Simulation summary

[r2SCAN+D3(BJ)-ATM] BaPo (space group Fm-3m), substitutional rubidium on the barium site (Rb_Ba), on 1 of 16 sublattice sites: energy of substitution = 2.8 eV
[PBEsol] Cu4Zr3Sc (space group P4/mmm): density of states within about 0.2 eV of the Fermi energy = 1.159 states/eV per atom, shear modulus (VRH average) = 31.68 GPa, Young's modulus E in the Hill approximation = 87.37 GPa, elastic constant C11 = 139.2 GPa, elastic constant C12 = 107.6 GPa, elastic constant C13 = 110.6 GPa